Simulation summary

Formula  System  Functional  Remark  E − E_Pca2_1 [meV per formula unit]
Hf₀.₂₅Zr₀.₇₅O₂ + 6.25 at.% Gd (cation basis), orthorhombic Pbca, antipolar, with 1.56% of O sites empty to balance the dopant charge  stress-free, one quasi-random Zr23Hf7Gd2O63 cell  r²SCAN  not checked against measurements  -7.2
tetragonal (P42/nmc) ZrO2 with Tm on 12.5% of the cation sites and compensating vacancies on 3.12% of the O sites  stress-free, one quasi-random Zr28Tm4O62 cell  HSE06 on r2SCAN+rVV10 geometries  the same calculation in r2SCAN+rVV10 missed its lab check  -32.2
Hf₀.₅Zr₀.₅O₂:Sr,Ta (6.25 and 12.5 cat%, respectively) in the monoclinic P21/c phase  stress-free, one quasi-random Hf13Zr13Ta4Sr2O64 cell  LDA  not checked against measurements  -52.8
strontium-doped monoclinic HfO₂, S.G. P21/c, 3.12% cation-site doping, O-site vacancies 1.56% compensating and 3.12% uncompensated  stress-free, one quasi-random Hf31SrO61 cell  PBEsol  not checked against measurements  -38.6
europium-doped Hf₀.₅Zr₀.₅O₂, monoclinic P21/c polymorph, 18.8% cation-site substitution, 4.69% of O sites vacant as compensation  stress-free, one quasi-random Hf13Zr13Eu6O61 cell  r²SCAN  not checked against measurements; the polar phase is strongly distorted; a more distorted form of the stress-free polar phase is lower  -19.6
Al-doped monoclinic ZrO₂ (P21/c) with 12.5% of the cation sites substituted and charge-compensating vacancies on 3.12% of the O sites, the dopants filling adjacent cation planes one after another, normal to the a axis of the polar phase  stress-free, Zr28Al4O62 cell  PBEsol  not checked against measurements; the polar phase is strongly distorted  -62.5
ZrO₂:Mg,Ta (3.12 and 6.25 cat%, respectively) in the monoclinic P21/c phase  stress-free, one quasi-random Zr29Ta2MgO64 cell  PBEsol  not checked against measurements  -51.3
HfO₂ + 6.25 at.% Ho (cation basis), orthorhombic Pbca, antipolar, with 1.56% of O sites empty to balance the dopant charge  stress-free, one quasi-random Hf30Ho2O63 cell  r2SCAN+rVV10  not checked against measurements  -15.4